Calculated properties

| Formula | Case | Theory | Remark | Electron affinity (EA) [eV] |
|---|---|---|---|---|
| Bi2Te2S | sheet, +3.6% uniaxial strain along a shortest lattice vector, other dimensions held | HSE06 | - | 4.8 |
| Ga₄N₃Cl₃ | two-dimensional crystal | PBEsol | doubtful | 4.2 |
| MoTe₂ | two-dimensional crystal, -1% equibiaxial in-plane strain | MS2 | - | 3.7 |
| ZnIn2S4 | sheet | HSE06+D3(BJ) | doubtful | 4.1 |